hexagonal strontium nickelate (P6<sub>3</sub>/mmc, #194) | PET-MAD-S 1.6 (machine-learned potential) (remark: doubtful: the cell is unstable against strain in DFT) | elastic tensor component C<sub>11</sub> 181.6 GPa | elastic tensor component C<sub>12</sub> 65.95 GPa | elastic tensor component C<sub>13</sub> 26.97 GPa | elastic tensor component C<sub>33</sub> 319.1 GPa | elastic tensor component C<sub>44</sub> -13.48 GPa
Ti<sub>2</sub>TaNbRu<sub>2</sub>Al<sub>10</sub> (I4/mmm, #139) | PET-OMAD-S (machine-learned potential) | highest Gamma-point phonon wavenumber of the calculated cell 384.6 cm^-1 | energy relative to the composition-weighted average of TiTaRuAl<sub>5</sub> and TiNbRuAl<sub>5</sub> in their P4/mmm forms -0.196 meV atom⁻¹
Ni<sub>8</sub>BC<sub>3</sub> (P422, #89) | DFT-HSE06 | calculated VBM–CBM gap 0.00 eV
Mg<sub>2</sub>PbSnS<sub>4</sub> (P2/m, #10), neutral interstitial tin (Sn<sub>i</sub>), 32-atom supercell, referenced to the pure elements | SevenNet-l3i5+D3(BJ) (machine-learned potential) (remark: doubtful) | formation energy 2.19 eV